First-principles data

| Compound | Case | Method | Remark | Energy relative to the mean of the two neighbouring charge states (positive if this form is never stable) [eV] |
|---|---|---|---|---|
| a-InGaZnO4 (low density, 5.53 g/cc) | O vacancy holding one H (charge 0; as H on metal; the missing O was bonded to 1 In and 2 Zn; nearest metals Zn at 1.5 Å, Zn at 2.2 Å, In at 2.3 Å, Ga at 3.0 Å and Zn at 3.4 Å) | hybrid DFT (HSE06) | not checked against measurements; a learned potential made the glass; it may ionize in a larger cell | 1.04 |